Computed values

clean amorphous HfO2, tricarbonyl(trimethylenemethane)ruthenium adsorbed, 1.19 nm² cell by transition-state theory on rev-vdW-DF2//r2SCAN+rVV10 (remark: this method missed its lab check on desorption; one patch of a glass that a learned potential made; the adsorbed molecule has a nearly broken bond) -> molecular desorption activation energy from the local Arrhenius slope at 250 °C 0.76 eV, common logarithm of k_des in s⁻¹ for the molecularly adsorbed species leaving intact at 150 °C 9.4, common logarithm of k_des in s⁻¹ for the molecularly adsorbed species leaving intact at 250 °C 11.2, common logarithm of k_des in s⁻¹ for the molecularly adsorbed species leaving intact at 350 °C 12.4, common logarithm of k_des in s⁻¹ for the molecularly adsorbed species leaving intact at 450 °C 13.2